Computed values

Crystal  Symmetry  Method  Result
CsRb2Bi2Br9 (cesium rubidium bismuth bromide)  P-3m1, no. 164  r2SCAN+rVV10  volume 37.2 Å3/atom
C9H14O3  P-1  r2SCAN+rVV10  single-crystal elastic constant C44 4.7 GPa; single-crystal elastic constant C55 6.7 GPa; single-crystal elastic constant C66 6.9 GPa; single-crystal elastic constant C14 0.3 GPa; single-crystal elastic constant C15 -5.3 GPa; single-crystal elastic constant C16 4.6 GPa
K2SrNpO4 (potassium strontium neptunium oxide)  P2/m, no. 10  r2SCAN+U  distance between the nearest neptunium and oxygen atoms 2.19 angstrom; distance between the nearest strontium and oxygen atoms 2.51 angstrom; distance between the nearest potassium and oxygen atoms 2.74 angstrom
NiPdF2  R-3m  r2SCAN+U+rVV10  largest magnetic moment from the spin density integrated over an atomic sphere 1.72 Bohr magnetons